compound & theory & net change in energy since the start [eV] \\
\hline
Si: silicon with 1 C added and 3 Si removed, in charge state −2, structure caa1a2 & PBEsol & -2.02 \\